Simulation summary

enargite Cu3AsS4, biaxial ε∥ = +0.8%, (001) plane by PBEsol+D3(BJ) -> strain energy per atom 1.073 meV atom⁻¹, mean in-plane normal stress in the tension-positive convention 1.263 GPa
ordered AlTe0.25Se0.5S0.25 in P3m1, strained +0.75% in shear between [1-100] and [0001] by PET-OMAD-S+D3(BJ) (machine-learned potential) -> strain energy per atom 0.020 meV atom⁻¹, shear stress component 0.064 GPa
21R-SiC in R3m, biaxial ε∥ = +2%, (0001) plane by EDIP (force field) -> strain energy per atom 12.77 meV atom⁻¹, mean in-plane normal stress in the tension-positive convention 9.633 GPa
Ga3AsSb2 in I-4m2, biaxial ε∥ = -3%, (001) plane by LDA (remark: doubtful) -> strain energy per atom 15.62 meV atom⁻¹
ordered CuIn0.5Ga0.5Se2 in I-4, biaxial ε∥ = -0.75%, (110) plane by PET-OMAD-S+D3(BJ) (machine-learned potential) -> strain energy per atom 0.817 meV atom⁻¹, mean in-plane normal stress in the tension-positive convention -0.799 GPa
HfSnS2Se2, sheet, -1.5% uniaxial strain in its plane, at right angles to a shortest lattice vector by MACE-MPA-0 (machine-learned potential) -> strain energy per atom 1.553 meV atom⁻¹, in-plane uniaxial stress (+ tensile, − compressive) -0.805 N/m
ZrGe2 in Cmcm, uniaxial ε_[100] = +3.6%, ε⊥ = 0 by MACE-MPA-0 (machine-learned potential) -> strain energy per atom 15.22 meV atom⁻¹, σ (uniaxial, tension positive) 7.016 GPa
TiVO4 in Pmmm, (001)-plane biaxial strain: -1.5%, cell clamped out of plane by GGA-PBE (remark: doubtful) -> strain energy per atom 9.454 meV atom⁻¹
ordered HfSn0.5Si0.5O4 in I-4m2, (001)-plane biaxial strain: +3%, cell clamped out of plane by GGA-PBEsol -> strain energy per atom 27.06 meV atom⁻¹, mean in-plane normal stress in the tension-positive convention 11.17 GPa
Ag3CuIn8 in C222, -0.8% [100] uniaxial strain by PET-OMat-S (machine-learned potential) -> strain energy per atom 0.141 meV atom⁻¹, σ (uniaxial, tension positive) -0.242 GPa
zinc-blende GaAs in F-43m, -4.5% uniaxial strain along [111], other dimensions held by revPBE -> strain energy per atom 20.20 meV atom⁻¹, σ (uniaxial, tension positive) -6.079 GPa
ordered Sn0.375Si0.125Ge0.5 in Cm, (001)-plane biaxial strain: +1%, cell clamped out of plane by MACE-MPA-0 (machine-learned potential) -> strain energy per atom 1.962 meV atom⁻¹, mean in-plane normal stress in the tension-positive convention 1.114 GPa